Within GGA-PBEsol, the band of the skeletal bend at C bonded to three C and N (mixed with the skeletal bend at Mo bonded to three N and O; rock of CH3 bonded to C; the 2nd highest in wavenumber of 3 such; one mode per cell) at the reacting site after the step O-H* + Mo(NtBu)2(NMe2)2 → O-Mo(NtBu)2(NMe2)* + HNMe2 on α-cristobalite SiO2(101) surface with 4.9 single silanol groups per nm² (cell area 1.6 nm²) (remark: such values missed their lab check in r2SCAN+rVV10; the product may have lower forms) is found to have a harmonic wavenumber of 448 cm^-1. gaseous tBuNH2 (name: tert-butylamine) was studied in ωB97M-V//ωB97X-D3(BJ), where its N 2p weight in the hole orbital created by vertical ionization equals 72 %, its C 2p weight in the hole orbital created by vertical ionization equals 16 %, its N 2s weight in the hole orbital created by vertical ionization equals 5 % and its r.m.s. radius of the orbital that loses an electron on vertical ionisation equals 1.4 angstrom. Within r²SCAN+rVV10, a free-standing (110) film of 7 cation layers cut from monoclinic (P21/c) Hf0.5Zr0.5O2 (Hf and Zr in alternate planes, bare) (remark: not checked against measurements) is found to have a mean nearest-neighbor cation–anion distance in cation layer 7 from the face with higher E_vac of 2.072 angstrom. the elementary step CCHCHCHC* → CHCHCHC* + C* over Ru(0001) in the presence of 9.8 preadsorbed O* per nm² (surface cell area 1.02 nm²) was studied in r²SCAN+rVV10//rev-vdW-DF2 (remark: not checked against measurements), where its ΔrE for separately adsorbed species equals 1.40 eV. An In atom (bonded to 4 O; to 5 O without the defect; 2.49 Å from the defect) at an O vacancy (charge +2; the missing O was bonded to 1 In and 2 Ga; nearest metals Ga at 2.3 Å, In at 2.5 Å, Ga at 2.6 Å, In at 3.1 Å and In at 3.6 Å) in amorphous indium gallium zinc oxide with an atomic ratio of In:Ga:Zn = 2:1:1 was studied in HSE06 on r²SCAN geometries (remark: such values missed their lab check, which had only other elements; a learned potential made the glass), where its ¹¹⁵In quadrupole coupling C_Q (eQV_zz/h) equals -177 MHz. Within a mean-field microkinetic model on rev-vdW-DF2 (worse than guessing on published processes), Mo thermal ALD on Mo(321) (precursor: Mo(allyl)Cp(CO)2, reactant: H2) (doses: 10 Pa for 2 s then 100 Pa for 10 s, with 5 s purges) (remark: this model missed its lab check; every site acts as a step edge in the model; the precursor already loosens a ligand as it lands; the model has no sink for the precursor's carbon, so any that stays limits growth; saturation is unsure, as dense layers rebuild the surface; no growth of Mo, with solid C favoured; that may be false, as this functional puts deposition too far uphill; not yet steady) is found to have a net Mo GPC at 300 °C of 0.0065 atoms/nm². Within transition-state theory on rev-vdW-DF2//r²SCAN+rVV10 (no better than guessing on published processes), the initial uptake of W(CO)6 after the inhibitor (dimethylamino)trimethylsilane (100 Pa; a layer with a one-molecule gap in each cell wherever it stays) on bare TiN(100) versus amorphous SiO2 with 4.1 OH per nm² (precursor at 10 Pa) (remark: this method missed its lab check on sticking probabilities; first steps on ideal surfaces, not a film's selectivity; one patch of a glass that a learned potential made; the limits are for a further step that takes 1 s or no time; the slab has a lower form; this approach missed its lab check on selectivity; uptake on SiO2 is rough) is found to have a lower limit of log10 of the uptake rate on TiN(100) over that on SiO2 at 150 °C of 14.1, a lower limit of log10 of the uptake rate on TiN(100) over that on SiO2 at 250 °C of 8.7, an upper end of the estimated range of log10 of the TiN(100)-to-SiO2 uptake rate ratio at 150 °C of 19.8 and an upper end of the estimated range of log10 of the TiN(100)-to-SiO2 uptake rate ratio at 250 °C of 16.5. A C atom (bonded to 3 H and N; one of 6 alike) of intact adsorbed HfCp(NMe2)3 on hydroxylated m-HfO2(-111) slab with 2.3 singly coordinated and 2.3 bridge-bonded OH groups per nm² of surface (surface coverage 0.76 nm⁻²) was studied in HSE06 ΔSCF on r²SCAN+rVV10 geometries (remark: not checked against measurements), where its C 1s binding energy shift vs. C bound to 3 H and N in HfCp(NMe2)3 vapor equals -0.06 eV. the gas-phase reaction RuCp(dmpd) + H2 → RuCpH + Hdmpd (dmpd: 2,4-dimethylpentadienyl) was studied in transition-state theory on CCSD(T)//PBE0-D3(BJ) (remark: not checked against measurements; the saddle lies below the separated products; oxidative addition wasn't searched), where its log10(k′/s⁻¹), with k′ the pseudo-first-order rate constant at 100 Pa co-reactant and 200 °C equals -20.5, its log10(k′/s⁻¹), with k′ the pseudo-first-order rate constant at 100 Pa co-reactant and 300 °C equals -14.9 and its log10(k′/s⁻¹), with k′ the pseudo-first-order rate constant at 100 Pa co-reactant and 400 °C equals -11.6. Within DD-PBE0 on HSE06 geometries, an Au_Si-F_i pair in diamond cubic silicon (charge 0, spin 1, about Cs symmetry, nucleus: Si with 4 Si at 2.36 Å, 3.71 Å from the atom with the most spin, mean of 4 alike) (remark: the ground state is unsure; the isotropic part lacks core polarization) is found to have an isotropic hyperfine constant a(²⁹Si) of -8.01 MHz and a b(²⁹Si) (A∥ = a + 2b) of -1.39 MHz. An O atom (bonded to 3 In and 1 Zn; to 3 In without the defect; 3.20 Å from the defect) at interstitial H (charge -1; as a hydroxyl; nearest metals Zn at 2.4 Å, Zn at 2.5 Å, In at 2.5 Å, Zn at 2.5 Å and In at 2.9 Å) in amorphous In-Ga-Zn oxide (In:Ga:Zn = 5:1:6) was studied in r²SCAN (remark: not checked against measurements; a learned potential made the glass; metals trap two of the electrons, and in HSE06 such forms are almost never as stable as charge +1; includes a lasting rearrangement of the glass; without the cell's charged background, about 0.2 eV higher per unit of positive charge; with the core hole its sign may differ), where its initial-state O 1s core-level binding energy shift relative to the O average in the defect-free film equals -0.55 eV and its O 1s binding energy shift in the initial-state approximation, relative to the same atom without the defect equals -0.18 eV. The Ti_Ga defect in zinc-blende gallium arsenide (defect charge +1, carrier-phonon scattering not included) was studied in PBEsol (partly with r²SCAN force constants) + T-matrix and Boltzmann transport (remark: the same calculation in r2SCAN missed its lab check on dopants that give free carriers; the defect's scattering is probably a little low; from a small supercell, whose images affect the defect strongly), where its 300 K lattice thermal conductivity at a defect density of 1E17 cm-3 equals 35.9 W/m-K, its κ_lat(300 K) at a defect concentration of 1×10¹⁸ cm⁻³ equals 35.6 W/m-K, its lattice thermal conductivity (LTC) with 1 × 10^19 defects/cm^3 at T = 300 K equals 32.7 W/m-K, its κ_latt(300 K) at a defect concentration of 1×10²⁰ cm⁻³ equals 21.8 W/m-K and its lattice thermal conductivity κL (300 K, 1e21 defects/cm³) equals 9.56 W/m-K. Within r²SCAN+rVV10 on rescaled rev-vdW-DF2 geometries, As in place of one Nb atom 0.7 Å below the Si-terminated NbSi2(10-12) surface (As relaxes off the site) (remark: the same calculation in rev-vdW-DF2 missed its lab check on pure metals) is found to have a substitution energy of As for Nb (As referenced to gas-phase AsH3 minus 3/2 H2, Nb to solid Nb) of 1.01 eV. Within r²SCAN+rVV10, initially bare monoclinic ZrO2(-111), after replacing 6.8 O per nm² by 2 Cl each (1.33 nm² cell) (remark: a rebuilt layer, which a real surface needn't reach) is found to have a N_broken (back bonds, per cell) of 3. Within RPBE, grain boundary diffusion of S along the Σ5 (210)[001] symmetric tilt grain boundary in fcc Cu (remark: the same calculation in r2SCAN missed its lab check) is found to have a solute segregation energy from the preferred site in bulk copper (negative for binding) of -0.97 eV. Within r²SCAN+rVV10, MoF6 adsorbed on bare β-Mo2N(001) (coverage 0.69 per nm², intact) (remark: partly dissociated, with a bond stretched by over 18%; the surface is metastable, as it has a lower form) is found to have a nearest adsorbate Mo–surface Mo bond distance of 2.60 angstrom, a shortest Mo-N bond length between adsorbate and surface of 2.13 angstrom, a shortest F-Mo bond length between adsorbate and surface of 2.08 angstrom and a largest Δd(Mo-F) on adsorption of 0.352 angstrom.